Computed values

[PBE] Ag5CuGaSn (space group Pmm2), at 5 GPa: first-shell Ag bond distance (max.) = 3.079 Å, volume change = -4.966 %
[PET-OMat-S (machine-learned potential)] InGaSeTe (space group No. 69): V/N = 29.4 Å^3/atom
[PET-OMat-S (machine-learned potential)] Li2ZnNbO4 (space group No. 187): V/N = 11.5 Å^3/atom
[PBE+D3(BJ)] NbMoS2Se2 (space group P3m1): elastic constant C33 = 66.10 GPa, elastic constant C44 = 10.42 GPa, Poisson's ratio (Voigt–Reuss–Hill average) = 0.269
[MACE-MPA-0 (machine-learned potential)] Ti3Co2Al2 (space group No. 12): frequency of the lowest Γ-point optical mode (negative values denote imaginary frequencies) = 80.32 cm-1
[PBEsol] δ-Al3Pd2 (space group P-3m1): formation energy per atom = -0.79 eV per atom
[PBE] Na4RuO4 (space group No. 87): magnetization M = 0.22 μB/atom
[PET-OMAD-S+D3(BJ) (machine-learned potential)] Bi3Sb3SeS2Te6, 2D slab, -0.8% in-plane biaxial strain: elastic strain energy = 0.749 meV per atom, average in-plane stress (tensile positive) = -0.515 N/m